gaseous CrO2(CH3)Cl
functional: ωB97X-D3(BJ)
remark: a species has a lower, rearranged form
total dipole moment: 2.36 D